compound	space group	theory	remark	enthalpy of formation [eV/atom]
Sn3Pb6Si5	R3m	DFT-PBEsol	-	0.36
CuAlF5	No. 71	SevenNet-l3i5 (machine-learned potential)	-	-2.67
Nb4CrFeB4	No. 83	DFT (LDA)	-	-0.67
BaSn2O5	C2/m	DFT-HSE06	doubtful: it includes the strain energy of another functional's geometry	-2.00
GdScP2	No. 166	DFT-PBEsol	-	-1.57
C8H9FN2O3	P-1	SCAN+rVV10	doubtful: it includes the strain energy of another functional's geometry	-0.48
LaDyNi4Ga2	No. 187	PET-OMat-S (machine-learned potential)	-	-0.54
Fe7Ni	No. 139	DFT-HSE06	doubtful: it includes the strain energy of another functional's geometry	-0.02
RbKNaSb	No. 164	DFT (LDA)	-	-0.47
Nb2Ir2In	P4/mbm	LAK	doubtful: it includes the strain energy of another functional's geometry	-0.48
aluminum vanadate	No. 63	DFT (LDA)	doubtful: it includes the strain energy of another functional's geometry	-2.99
YMnRuGe2	I-4m2	DFT-PBEsol	-	-0.61
ScMnPt2	No. 123	DFT-PBEsol	-	-0.81
CdMoN2	P63mc	BLYP	-	-0.30
Ca4AsSe2Cl	I4/mmm	MACE-MPA-0 (machine-learned potential)	-	-1.87
Hf3Zr2TiPd6	No. 35	DFT-HSE06	-	-0.70